Fe6GaAl [Cmmm] | r²SCAN | G: 55 GPa | Young's modulus E: 149 GPa
rhombohedral Bi2Hf3N2 [R-3m] | r²SCAN+D4 | G: 38 GPa | Young's modulus E: 96 GPa
monoclinic La2BC [C2/m] | PBEsol | G: 18 GPa | Young's modulus E: 46 GPa
tetragonal ordered Hg0.5Cd0.5BeTe2 [I-4] | r²SCAN+rVV10 | G: 25 GPa | Young's modulus E: 63 GPa
orthorhombic Ta3RhBa3RbCsO13 [Cmcm] | r²SCAN+rVV10 | G: 65 GPa | Young's modulus E: 162 GPa
tetragonal Bi2Ta5Te2 [P4/mmm] | r²SCAN+rVV10 | G: 34 GPa | Young's modulus E: 86 GPa
Pt2ThO6 [P-31m] | r²SCAN | G: 57 GPa | Young's modulus E: 155 GPa
orthorhombic Co2ScSi [Cmcm] | r²SCAN | G: 86 GPa | Young's modulus E: 213 GPa
orthorhombic In5TiHf [Cmmm] | r²SCAN | G: 51 GPa | Young's modulus E: 125 GPa
cubic Sb2O3 [Fd-3m] | r²SCAN | G: 14 GPa | Young's modulus E: 33 GPa
tetragonal TlIr2As2 [I4/mmm] | PBEsol | G: 32 GPa | Young's modulus E: 84 GPa
rhombohedral CaMnB2O6 [R-3] | r²SCAN | G: 70 GPa | Young's modulus E: 180 GPa
Ba8Ca3HgSe4O24 [Pm-3m] | r²SCAN | G: 68 GPa | Young's modulus E: 172 GPa
Be2TeSe [Pna21] | r²SCAN+rVV10 | G: 49 GPa | Young's modulus E: 119 GPa
monoclinic AlB2P3 [Cc] | r²SCAN | G: 102 GPa | Young's modulus E: 243 GPa
rhombohedral Zn3Ni8Si13 [R-3] | r²SCAN | G: 57 GPa | Young's modulus E: 154 GPa
triclinic Os2Ru3FeMg2Si8 [P-1] | r²SCAN+rVV10 | G: 125 GPa | Young's modulus E: 311 GPa
orthorhombic MgSrO2 [Pnma] | r²SCAN | G: 47 GPa | Young's modulus E: 113 GPa
GeSi [R-3m] | r²SCAN | G: 62 GPa | Young's modulus E: 150 GPa
cubic Au [P4132] | r²SCAN | G: 5 GPa | Young's modulus E: 14 GPa; vs experiment: Au (Fm-3m): shear modulus = 28.5 GPa (polycrystal, hard-drawn); Au (fcc, Fm-3m): Young's modulus = 79 GPa
monoclinic ScMn2SbO6 [C2/c] | r²SCAN+U | G: 55 GPa | Young's modulus E: 146 GPa
Mg2Be6Te3Se5 [P1] | r²SCAN+rVV10 | G: 36 GPa | Young's modulus E: 90 GPa
tetragonal RuNi8 [I4/mmm] | r²SCAN | G: 107 GPa | Young's modulus E: 276 GPa
rhombohedral Na7O4H [R3m] | r²SCAN | G: 23 GPa | Young's modulus E: 58 GPa
orthorhombic Sc3O4 [Cmcm] | r²SCAN | G: 103 GPa | Young's modulus E: 262 GPa
Mg2SnO4 [P4122] | r²SCAN | G: 75 GPa | Young's modulus E: 192 GPa
triclinic Co12BO26H25 [P1] | r²SCAN+U+rVV10 | G: 14 GPa | Young's modulus E: 36 GPa
cubic Ta2Mn2Cu3O12 [Pn-3] | r²SCAN+U | G: 124 GPa | Young's modulus E: 316 GPa
Y3Cu3Sb4 [I-43d] | r²SCAN+rVV10 | G: 58 GPa | Young's modulus E: 141 GPa
tetragonal CuGeSbTe [P-421m] | r²SCAN+rVV10 | G: 26 GPa | Young's modulus E: 68 GPa
tetragonal AlZr8 [I4/mmm] | r²SCAN | G: 39 GPa | Young's modulus E: 104 GPa
hexagonal ordered Ta0.5Nb0.5C [P63/mmc] | r²SCAN | G: 221 GPa | Young's modulus E: 541 GPa